DFT results

1. SnSiS₂Se₂ [C2, no. 5], neutral vacancy on the S sublattice (V_{S}), +3% biaxial strain in the (001) plane ({110} in the parent tetragonal cell), 30-atom supercell: PBE calculated maximum bandgap in the neighbourhood of the Fermi energy 1.364 eV, calculated energy of the lowest unoccupied state relative to the highest occupied state 1.364 eV
2. NbZr₂N₃(101̄0) surface [P3̄m1, no. 164], 11.0 Å thick film: PBEsol average nearest-neighbor distance 2.137 Å, film thickness (nucleus to nucleus) 9.762 Å, minimum nearest-neighbour distance 1.957 Å
3. HfTiO4, (001) film, about 7 Å thick (on the ordered crystal's own axes), with Te for the outermost O: PBEsol average nearest-neighbor distance 2.079 Å, vertical height h between the lowest and highest atoms 7.908 Å, separation between a replacement atom and the closest atom in the rest of the thin film 2.730 Å
4. MoTiN(110) surface [I4₁md, no. 109], 7.4 Å thick film: optB88-vdW electronic density of states near the Fermi level (within about 0.2 eV) 0.893 states/eV per atom
5. AuBiO₃(010) surface [Ama2, no. 40], 19.8 Å thick film: LDA ionization potential 5.69 eV
6. PtSe₂, neutral vacancy on the Pt sublattice (V_{Pt}) in a sheet, supercell of 36 atoms, under selenium-rich conditions: PBEsol formation energy E_f 2.22 eV
7. VSe2 [P-3m1], sheet, 1 layer: LDA net magnetic moment μ 0.00 μ_B/atom
8. epsilon-ZrH₂, substitutional O impurity at the H site (O_{H}), 1 in every 32 substituted: r²SCAN cell parameter a 3.497 Å, unit-cell parameter c 4.553 Å, avg. dopant–NN distance (6 neighbors) 2.180 Å, atomic volume change ΔΩ/Ω_0 1.329 %
9. TiVSi4 [C2], Mn substituting for Ti, 1 in 6: PBEsol cell parameter a 3.427 Å, unit-cell edge length b 13.04 Å, unit-cell parameter c 3.543 Å, avg. dopant–NN distance (10 neighbors) 2.560 Å, atomic volume change ΔΩ/Ω_0 -0.802 %
10. Ge₂SSe(010) surface [Cm, no. 8], 3.8 Å thick film: LDA (remark: doubtful: it includes the strain energy of another functional's geometry) surface energy σ 0.38 J/m2
11. α-PbO2-type GeO₂(100) surface [Pbcn, no. 60], 8.7 Å thick film: HSE06@PBE electron affinity 6.34 eV
12. WSeS [P6̄m2, no. 187], substitutional P impurity at the S site (P_{S}), 1 in every 8 substituted: PBE+D3(BJ) substitution energy 1.61 eV
13. hexagonal Na3Bi [P63/mmc], neutral Na vacancy, 24-atom cell: LDA (remark: doubtful) total magnetic moment per cell 0.000 Bohr magnetons, largest on-site spin moment 0.000 Bohr magnetons
14. BaBrI, neutral vacancy on the I sublattice (V_{I}) in a sheet, 36-atom simulation cell, with respect to the elemental phases: PBEsol formation energy E_f 3.62 eV
15. AlCu₂Ni [F4̄3m, no. 216]: EAM (force field) isotropic shear modulus μ (Hill approximation) 28.17 GPa, VRH Young's modulus 77.86 GPa, elastic stiffness constant C11 115.9 GPa, elastic stiffness constant C12 106.7 GPa, elastic stiffness constant C44 73.27 GPa, VRH Poisson's ratio 0.382
16. MoSeTe, atomically thin sheet: PBEsol (remark: doubtful) electron affinity 3.44 eV
17. TaZrC₂(101̄0) surface [R3̄m, no. 166], 4.7 Å thick film: PBE work function 4.19 eV
18. NaMgF3 [Pnma], (001) surface, 8.0 Å film: LDA (remark: doubtful: it includes the strain energy of another functional's geometry) surface energy σ 0.94 J/m2
19. CrLiSSe [R3m, no. 160]: vdW-DF-cx net magnetic moment μ 0.75 μ_B/atom
20. Cu₃Pt₂Co₃ [P4̄m2, no. 115], substitutional Ir impurity at the Pt site (Ir_{Pt}) (next to 4 Co and 8 Cu), Ir doping level: 12.5%: PBE cell parameter a 3.705 Å, unit-cell parameter c 7.354 Å, avg. dopant–NN distance (12 neighbors) 2.610 Å, atomic volume change ΔΩ/Ω_0 -0.211 %
21. SnVS₄ [P2/m, no. 10], atomically thin sheet, 1 ML: vdW-DF-cx work function 5.87 eV
22. Zr₂CN(110) surface [P4/mmm, no. 123], 6.9 Å thick film: PBEsol average nearest-neighbor distance 2.247 Å, film thickness (nucleus to nucleus) 4.695 Å, minimum nearest-neighbour distance 2.178 Å
23. GaIn₂As₂Sb(100) surface [Imm2, no. 44], 8.8 Å thick film: PBE ionization potential 4.85 eV
24. Co₁₂IrFe [R3̄, no. 148]: WC net magnetic moment μ 1.57 μ_B/atom
25. Li₆SbAs [R3̄m, no. 166], neutral vacancy on the As sublattice (V_{As}), 32-atom simulation cell, with respect to the elemental phases: LDA formation energy E_f 3.89 eV
26. CdPbTe₂ [R3̄m, no. 166]: MACE-MPA-0 (machine-learned potential) cell volume per atom 31.9 A^3/atom
27. Al₂Zr₄CS [P3̄m1, no. 164], substitutional N impurity at the C site (N_{C}), 1 in every 4 substituted: PBEsol cell parameter a 3.314 Å, unit-cell parameter c 14.98 Å, avg. dopant–NN distance (6 neighbors) 2.275 Å, atomic volume change ΔΩ/Ω_0 -0.821 %
28. Ta3Mo2CrN6 [P3m1]: PBE electronic density of states near the Fermi level (within about 0.4 eV) 0.437 states/eV per atom
29. MnCl₂ [Ccce, no. 68]: PBE+D3(BJ) cell parameter a 5.327 Å, unit-cell edge length b 5.335 Å, unit-cell parameter c 10.53 Å
30. Ga₃AlO₆ [Cm, no. 8]: MACE-MPA-0 (machine-learned potential) cell volume per atom 10.5 A^3/atom
31. Hf₃CeO₈ [Pm3̄m, no. 221]: PBE (remark: doubtful: the cell and its end members may not have kept one structure) enthalpy of mixing ΔH_mix from the Fm3̄m end members CeO₂ and HfO₂ 45.87 meV per atom
32. SnSb2Te4, Ga substituting for Sn in a sheet, 1 in 4: PBE+D3 work function 4.59 eV